Simulation summary

OH-terminated amorphous SiO₂ (4.1 OH nm⁻²), reaction O-H* + Hf(NMe2)4 → O-Hf(NMe2)3* + HNMe2 (Hf(NMe2)4 = tetrakis(dimethylamido)hafnium) at a full inhibitor layer of octylphosphonic acid (bound by OctPO3H2 + OH* → PC8H18O3* + H2O; 4.1 per nm²), less one molecule per cell,, slab cell with a surface area of 1.45 nm² / HSE06-D3(BJ)//r2SCAN+rVV10 (remark: not checked against measurements; one patch of a glass that a learned potential made; the reference layer relaxed to a lower form; the slab has a lower form) / ΔE_rxn (separated reactants → adsorbed products) -0.53 eV